plasma-free ALD of Pt onto Pt(111) from (η5-CH3C5H4)Pt(CH3)3 and N2H4, dosed in that order, doses: 10 Pa for 2 s then 100 Pa for 10 s, with 5 s purges by a mean-field microkinetic model on r2SCAN+rVV10//rev-vdW-DF2 (worse than guessing on published processes) (remark: this model missed its lab check; the model has no sink for the precursor's carbon, so any that stays limits growth; no growth of Pt, with solid C favoured; that may be false, as this functional puts deposition too far uphill) -> net Pt deposition per ALD cycle at 100 °C 0.00 atoms/nm²